Computed values

| crystal | case | functional | remark | result |
|---|---|---|---|---|
| one CH₄ molecule on monolayer h-BN (free-standing) with a bicyclic 10-atom pore, one H on each of its 8 edge atoms | the relaxed defect's two sides differ, and one is called the upper | RPBE-D3(0) on r2SCAN+rVV10 geometries | r2SCAN+rVV10 missed its lab check on the few such cases measured | adsorption energy (in its physisorption well on the upper side on the way in, negative if bound) -0.215 eV |
| atomic F on the stepped Ir(211) surface | 1.4 F atoms/nm², most stable site | BEEF-vdW on rescaled rev-vdW-DF2 geometries | the same calculation in rev-vdW-DF2 missed its lab check on pure metals | adsorption energy (F taken from gaseous HF minus ½ H2, negative if exothermic) -0.36 eV |
| clean GaAs(111)A-2×2 | reaction InCl(g) → InCl* (adsorption of a growth species), 1.66 nm² cell | ωB97M-V//r2SCAN+rVV10 | not checked against measurements | adsorption energy (negative if bound) -0.58 eV |
| clean InN(11-20) | reaction AlCH3(g) → AlCH3* (adsorption of a growth species), 1.40 nm² cell | r2SCAN+rVV10 | not checked against measurements | adsorption energy (negative if bound) -3.57 eV |
| single Ne atom on free-standing 1H-MoSe₂ (monolayer), O_Se substitutional defect on the upper face | - | HSE06-D3(BJ) on r2SCAN+rVV10 geometries | r2SCAN+rVV10 missed its lab check on the few such cases measured | adsorption energy (in its physisorption well on the upper side, negative if bound) -0.061 eV |
| C adatom on the mixed Al/Ru-terminated RuAl(110) surface | 1.3 C atoms/nm², most stable site | r2SCAN+rVV10 on rescaled rev-vdW-DF2 geometries | the same calculation in rev-vdW-DF2 missed its lab check on pure metals; the slab may have a lower magnetic state | adsorption energy (C taken from gaseous CH4 minus 2 H2, negative if exothermic) 1.32 eV |
| one H2 molecule on free-standing monolayer 1H-WS2 with a vacancy of one W and three of its S neighbours (cut from the upper face) | - | HSE06-D3(BJ) on r2SCAN+rVV10 geometries | r2SCAN+rVV10 missed its lab check on the few such cases measured; the defect has reconstructed, with an atom moved to another site; the molecule can also react with the sheet | adsorption energy (in its physisorption well on the upper side, negative if bound) -0.099 eV |
| atomic O on ferromagnetic Ni(100) facets | 1.8 O atoms/nm², most stable site | RPBE on rescaled rev-vdW-DF2 geometries | the same calculation in rev-vdW-DF2 missed its lab check on pure metals | adsorption energy (O taken from gaseous H2O minus H2, negative if exothermic) 0.03 eV |
| H adatom on the mixed Si/Ti-terminated TiSi(210) surface | axes b < c < a, 1.0 H atoms/nm², most stable site | r2SCAN+rVV10 on rescaled rev-vdW-DF2 geometries | the same calculation in rev-vdW-DF2 missed its lab check on pure metals | adsorption energy (H taken from gaseous ½ H2, negative if exothermic) -0.27 eV |
| S adatom on the mixed Si/Ti-terminated Ti₅Si₃(0001) surface | 2.1 S atoms/nm², most stable site | r2SCAN+rVV10 on rescaled rev-vdW-DF2 geometries | the same calculation in rev-vdW-DF2 missed its lab check on pure metals; the slab may have a lower magnetic state | adsorption energy (S taken from gaseous H2S minus H2, negative if exothermic) -3.27 eV |